DFT results

r²SCAN+SOC gives the (11-20) surface of rhombohedral RbBiF6 (rubidium hexafluorobismuthate) (space group R-3) (3.9 Å film) an electron affinity of 5.8 eV.